Calculated properties

formula & symmetry & system & theory & energy of the cheapest swap of two unlike atoms [eV] \\
\hline
Y$_3$GaTe$_2$ & I4/mmm, No. 139 & elements: metals & DFT (r2SCAN) & -0.02 \\
Ni$_3$Al$_{15}$Ge$_4$ & Im-3m, No. 229 & - & DFT (r2SCAN) & 0.58 \\
MnCo$_3$Ge$_2$ & P-3m1, No. 164 & - & DFT (r2SCAN) & 0.03 \\
Nb$_2$ReMn$_3$ & P6$_3$/mmc, No. 194 & - & DFT (r2SCAN) & 0.26 \\